{"compound": "tetragonal Mg3Rh4Al", "space_group": "P4/mmm, tetragonal", "method": "r2SCAN", "incompressibility [GPa]": 145}
{"compound": "L10 PtZn", "method": "r2SCAN", "incompressibility [GPa]": 198}